Computed values

intermetallic MnRhSn in #194, (0001)-oriented surface
functional: DFT-r2SCAN
work function: 3.89 eV

barium aluminum oxide Ba4Al6O13 in #5
functional: DFT-r2SCAN
calculated least direct gap: 3.68 eV

Cu6Al6Si11P20Se4 in P1
functional: DFT-HSE06
magnetic moment: 0.00 μB/atom

Br5Te2Zr in #12
functional: DFT-HSE06
density-of-states mass of the holes in HSE06: 3.11 mₑ
complexity factor of the holes in HSE06: 1.9
hole mass in HSE06, in the lightest direction: 1.47 mₑ
hole mass in HSE06, in the heaviest direction: 6.95 mₑ
least vertical distance from the holes' band to the next, near its edge, in HSE06: 0.07 eV
assured complexity factor of the holes in HSE06: 1.9

intermetallic Cs7AgPb8 in #205
functional: r2SCAN+rVV10
shear modulus: 5 GPa
Young's modulus: 13 GPa

Ca2As2O7 (calcium pyroarsenate) in #92, temperature: 300
functional: Boltzmann equation in PET-MAD, on a structure that the potential relaxed and DFT didn't
mean lattice thermal conductivity at 300 K by the Boltzmann equation in a learned potential: 2.62 W/(m K)
lattice thermal conductivity in its best direction at 300 K by the Boltzmann equation in a learned potential: 2.67 W/(m K)
lattice thermal conductivity in its worst direction at 300 K by the Boltzmann equation in a learned potential: 2.51 W/(m K)
ratio of the best direction's lattice thermal conductivity to the worst's at 300 K by the Boltzmann equation in a learned potential: 1.06
mean lattice thermal conductivity with one isotope of each element at 300 K by the Boltzmann equation in a learned potential: 2.62 W/(m K)
mean width of the phonons, as a share of their frequency, at 300 K by the Boltzmann equation in a learned potential: 2.63 %

SrGeO3 in Pm-3m
functional: DFT-r2SCAN
formation energy: -2.44 eV/atom

BiNiRh3Te3Y4 in #160
functional: DFT-HSE06
calculated band gap: 0.81 eV

Te8Se in C2, temperature: 300, bands: hse06, doping: 18
functional: Boltzmann transport at a constant relaxation time (r2SCAN's bands fitted to HSE06's, without spin-orbit coupling)
Seebeck coefficient with 10¹⁸ holes per cm³ at 300 K from the bands alone: 571 μV/K
conductivity mass with 10¹⁸ holes per cm³ at 300 K: 0.3 mₑ
complexity factor with 10¹⁸ holes per cm³ at 300 K: 15
peak power factor with holes at 300 K for 10 fs: 35.5 μW/(cm K²)
peak power factor with holes at 300 K for 10 fs along the best axis: 54.6 μW/(cm K²)
ratio of the best axis's peak power factor with holes at 300 K to the worst axis's at that doping: 2.3

LiBSe2 in I-42d
functional: an optimally tuned hybrid (PBE-based, with a spin-orbit correction)
calculated excess of the least direct gap over the band gap, by the optimally tuned hybrid: 0.00 eV

potassium magnesium antimonide KMgSb in #129
functional: AMSET without the carriers' screening of phonons (r2SCAN's bands fitted to HSE06's, with spin-orbit coupling)
share of polar phonons in the pure crystal's scattering of holes at 900 K: 95 %
ratio of the best axis's peak power factor with holes at 900 K by AMSET to the worst axis's at that doping: 13.4
peak power factor with holes at 900 K by AMSET along the best axis: 9.4 μW/(cm K²)
conductivity with 10¹⁹ holes per cm³ at 900 K by AMSET: 8 S/cm
mobility with 10¹⁹ holes per cm³ at 900 K by AMSET: 5 cm²/(V s)

TlIn2I3 in P-3m1
functional: r2SCAN+rVV10
density: 6.18 g/cm³
energy above competing phases: 42 meV/atom
cohesive energy: 2.53 eV/atom

lanthanum indium bismuth arsenide LaInBiAs in #11, (11-2)-oriented surface
functional: r2SCAN+rVV10
work function: 3.76 eV

LiCuSn2TeSe2 in R3m
functional: DFT-HSE06
calculated least direct gap: 0.65 eV
density: 5.76 g/cm³

PbAs2Te4 in C2/m, carriers: holes, per-atom: 0.05
functional: DFT-r2SCAN
superconducting temperature with 0.05 holes per atom in r2SCAN: 2.9 K
superconducting temperature by anisotropic theory with 0.05 holes per atom in r2SCAN: 3.2 K
electron-phonon coupling λ with 0.05 holes per atom in r2SCAN: 0.71
logarithmic mean energy of the phonons that couple with 0.05 holes per atom in r2SCAN: 7.3 meV

LiIn3GaP3TeS in P2
functional: r2SCAN+rVV10
volume: 24.9 Å³/atom